Simulation summary

Sc2W3O12 [Pbcn] by r²SCAN -> theoretical density 4.43 g/cc, E_compound − E_competing phases -8 meV/atom, cohesion energy 6.68 eV atom⁻¹ [observed: density = 4440 kg/m³]
CaPt2AuO6 [Cmmm] by r²SCAN -> theoretical density 9.75 g/cc, E_compound − E_competing phases 58 meV/atom, cohesion energy 4.48 eV atom⁻¹, density of states at the Fermi level 0.23 per eV per atom
NaZn2ScO4 [R-3m] by r²SCAN -> theoretical density 4.65 g/cc, E_compound − E_competing phases 15 meV/atom, cohesion energy 4.79 eV atom⁻¹
Ca2Cu3O5 [Cmmm] by r2SCAN+U -> theoretical density 4.94 g/cc, E_compound − E_competing phases 29 meV/atom
Pb2HfTiO6 [R3] by r²SCAN -> theoretical density 7.26 g/cc, E_compound − E_competing phases 47 meV/atom, cohesion energy 5.99 eV atom⁻¹
U2Ni2In [P4/mbm] by r²SCAN -> theoretical density 11.94 g/cc, E_compound − E_competing phases 100 meV/atom, cohesion energy 4.72 eV atom⁻¹, density of states at the Fermi level 1.13 per eV per atom
Li3Mg4Al3 [P63/mmc] by r²SCAN -> theoretical density 1.78 g/cc, cohesion energy 2.29 eV atom⁻¹, density of states at the Fermi level 0.396 per eV per atom
CsRbBi2 [P2_1] by r²SCAN -> theoretical density 5.32 g/cc, E_compound − E_competing phases 4 meV/atom, cohesion energy 2.01 eV atom⁻¹
NbSbO4 [Pna21] by r²SCAN -> theoretical density 5.66 g/cc, E_compound − E_competing phases -32 meV/atom, cohesion energy 5.69 eV atom⁻¹ [observed: density = 5.728 g/cm³ (stibiocolumbite, calculated from X-ray cell)]
ZrN [P6_3/mmc] by PBEsol -> theoretical density 7.41 g/cc, E_compound − E_competing phases 50 meV/atom, density of states at the Fermi level 0.26 per eV per atom [observed: ZrN (cubic, Fm-3m): density = 7.3 g/cm³ (293 K)]
Lu2PdSi3 [P6_3/mmc] by r²SCAN -> theoretical density 8.27 g/cc, E_compound − E_competing phases -28 meV/atom, cohesion energy 5.32 eV atom⁻¹, density of states at the Fermi level 0.27 per eV per atom
Mn5FeAs4 [P-4m2] by r²SCAN -> theoretical density 5.26 g/cc, E_compound − E_competing phases 93 meV/atom, cohesion energy 3.53 eV atom⁻¹, density of states at the Fermi level 0.23 per eV per atom
Mo2CF2 [P-3m1] by r2SCAN+D4 -> theoretical density 6.73 g/cc, E_compound − E_competing phases 239 meV/atom
TiTaV2O5N [P1] by r2SCAN+U -> theoretical density 6.43 g/cc, E_compound − E_competing phases 42 meV/atom
ScIr3B [P6_3/mmc] by r²SCAN -> theoretical density 14.60 g/cc, E_compound − E_competing phases 284 meV/atom, cohesion energy 6.83 eV atom⁻¹, density of states at the Fermi level 0.80 per eV per atom
Ca3AlGeTe2 [R3m] by r2SCAN+rVV10 -> theoretical density 4.03 g/cc, E_compound − E_competing phases 74 meV/atom, cohesion energy 4.05 eV atom⁻¹, density of states at the Fermi level 0.17 per eV per atom